{"compound": "Ni3Si", "space_group": "I4/mmm", "method": "r²SCAN", "L*": 84, "color coordinate a*": -1, "b*": 4, "chroma (C*_ab)": 4}
{"compound": "LaPtSb", "space_group": "P6_3/mmc", "method": "r2SCAN+rVV10", "volume-normalized absorption cross section of a small nanosphere in water (400–700 nm) [μm²/μm³]": 13, "volume-normalized absorption cross section of a small nanosphere in water (700–1350 nm) [μm²/μm³]": 5.1}
{"compound": "WFe5", "space_group": "P4/mmm", "method": "r²SCAN", "average W Bader charge [e]": 0.23, "average Fe Bader charge [e]": -0.05}
{"compound": "Y4Ga3Sn", "space_group": "Imm2", "method": "r²SCAN", "enthalpy of formation [eV per atom]": -0.78}
{"compound": "NaFeCl4", "space_group": "P212121", "method": "r2SCAN+U+rVV10", "Pugh's ratio B/G": 2.16, "longitudinal elastic wave velocity (v_l) [km/s]": 3.29, "transverse sound velocity [km/s]": 1.76, "average sound velocity [km/s]": 1.97, "Debye temperature θ_D [K]": 200, "minimum lattice thermal conductivity [W/mK]": 0.44}
{"compound": "C6H8N4O6S2", "space_group": "C2/c", "method": "r2SCAN+SOC", "hole-band spin splitting [meV]": 0.00, "spin-splitting parameter α of the valence band [eV Å]": 0.00, "conduction-band spin splitting [meV]": 0.00, "CB spin-splitting coefficient α [eV Å]": 0.00}
{"compound": "Sr3Ta2O2N4", "space_group": "I4/mmm", "method": "r²SCAN", "enthalpy of formation [eV per atom]": -1.86}
{"compound": "Gd2Ru2Ir3B4", "space_group": "Fmmm", "method": "r²SCAN", "average volume per atom [Å3/atom]": 13.8}
{"compound": "Ba4LaSe5", "space_group": "I4/mmm", "method": "r2SCAN+rVV10", "nearest-neighbour bond length d(La–Se) [Å]": 3.06, "nearest-neighbour bond length d(Ba–Se) [Å]": 3.20}
{"compound": "Nb2PtSe4S2", "space_group": "C2/m", "method": "HSE", "calculated energy gap [eV]": 0.00}
{"compound": "SrPt4Ga2", "space_group": "P42/mnm", "method": "r²SCAN", "enthalpy of formation [eV per atom]": -0.81}
{"compound": "BaLa2O4", "space_group": "Fd-3m", "method": "r²SCAN", "splitting of the top two valence bands [eV]": 0.00}
{"compound": "RbAgYF5", "space_group": "C2/c", "method": "r2SCAN+SOC", "hole-band spin splitting [meV]": 0.00, "spin-splitting parameter α of the valence band [eV Å]": 0.00, "conduction-band spin splitting [meV]": 0.00, "CB spin-splitting coefficient α [eV Å]": 0.00}
{"compound": "CaHf4N5", "space_group": "R-3m", "method": "r²SCAN", "average volume per atom [Å3/atom]": 12.1}
{"compound": "YbFe2Al10", "space_group": "Cmcm", "method": "r²SCAN", "average Bader volume per Yb atom [Å³]": 15.6, "average Bader volume per Fe atom [Å³]": 26.9, "average Bader volume per Al atom [Å³]": 13.0}
{"compound": "CuAl2(P2O7)2", "space_group": "P2_1/c", "method": "r2SCAN+U", "average Cu Bader charge [e]": 1.28, "average Al Bader charge [e]": 2.63, "average P Bader charge [e]": 3.92, "average O Bader charge [e]": -1.59}
{"compound": "Mn4Au2CN", "space_group": "P-3m1", "method": "r²SCAN", "(ρλ)_max (worst transport axis) [×10⁻¹⁶ Ω m²]": 39.2}
{"compound": "LaRh2Bi", "space_group": "Pnma", "method": "r²SCAN", "bare conduction-electron plasma energy E_p [eV]": 2.96, "minimum unscreened plasma energy over polarizations [eV]": 2.52, "lowest plasmon excitation energy [eV]": 11.13, "−Re(ε)/Im(ε) at a wavelength of 633 nm": 0.26, "solar absorptivity of the opaque material [%]": 41, "luminous transmittance T_lum for a 10 nm thin film [%]": 34}
{"compound": "C22H28I2N4Ni", "space_group": "P-1", "method": "r2SCAN+rVV10", "electron mass 20° off the [110] direction [mₑ]": 22}
{"compound": "BaAcMnN4", "space_group": "P2_1/m", "method": "r²SCAN", "Ac 5f orbital occupancy per atom": 0.5, "mean energy of the filled actinium 5f states measured from the valence band edge [eV]": -1.80, "N 2p orbital occupancy per atom": 4.0, "mean energy of the filled nitrogen 2p states measured from the valence band edge [eV]": -2.04}
{"compound": "Na2BaCuF8", "space_group": "P-1", "method": "r²SCAN", "average Bader volume per Na atom [Å³]": 7.9, "average Bader volume per Ba atom [Å³]": 22.8, "average Bader volume per Cu atom [Å³]": 7.0, "average Bader volume per F atom [Å³]": 13.7}
{"compound": "C22H14N2", "space_group": "P-1", "method": "r2SCAN+rVV10", "shear modulus μ [GPa]": 5.5, "modulus of elasticity in tension [GPa]": 14.5, "Poisson ratio (ν)": 0.31, "density ρ [g/cm³]": 1.28, "B [GPa]": 9.2, "universal anisotropy": 17}
{"compound": "Ti6IrBi", "space_group": "Pm-3", "method": "r²SCAN", "Bi 6p orbital occupancy per atom": 3.8, "band center ε_6p − E_F of occupied Bi states [eV]": -4.07}
{"compound": "CaLaAg4", "space_group": "Imm2", "method": "r²SCAN", "bare conduction-electron plasma energy E_p [eV]": 3.91, "minimum unscreened plasma energy over polarizations [eV]": 3.41, "lowest plasmon excitation energy [eV]": 9.58, "−Re(ε)/Im(ε) at a wavelength of 633 nm": 0.82, "solar absorptivity of the opaque material [%]": 35, "luminous transmittance T_lum for a 10 nm thin film [%]": 40}
{"compound": "RhTeI", "space_group": "C2/m", "method": "r2SCAN+rVV10", "electron effective mass m* [mₑ]": 0.39}
{"compound": "BaPtAs", "space_group": "P-6m2", "method": "r2SCAN+rVV10", "nearest-neighbour bond length d(Pt–As) [Å]": 2.49, "nearest-neighbour bond length d(Ba–Pt) [Å]": 3.45}
{"compound": "AgCrSnSe2S2", "space_group": "Imm2", "method": "r²SCAN", "Ag 4d orbital occupancy per atom": 9.8, "mean energy of the filled silver 4d states measured from the valence band edge [eV]": -3.41, "Cr 3d orbital occupancy per atom": 4.7, "mean energy of the filled chromium 3d states measured from the valence band edge [eV]": -2.30, "Sn 5s orbital occupancy per atom": 1.3, "mean energy of the filled tin 5s states measured from the valence band edge [eV]": -7.98}
{"compound": "C10H18CdN4O8", "space_group": "C2/m", "method": "r2SCAN+rVV10", "elastic constant C46 [GPa]": -0.2}
{"compound": "NaEu2Se3", "space_group": "Immm", "method": "r2SCAN+rVV10", "L*": 51, "color coordinate a*": 1, "b*": -1, "chroma (C*_ab)": 2}
{"compound": "Pd5Au4Al4", "space_group": "I4/m", "method": "r²SCAN", "width of the hyperbolic frequency range [eV]": 0.00, "average interband contribution to Im(ε) in the 800–2500 nm range": 44}
{"compound": "UNi2P2", "space_group": "I4/mmm", "method": "r²SCAN", "total DOS at the Fermi energy calculated with SOC [per eV per atom]": 0.52}
{"compound": "CmHSe", "space_group": "P-6m2", "method": "r²SCAN", "electron effective mass m* [mₑ]": 0.46}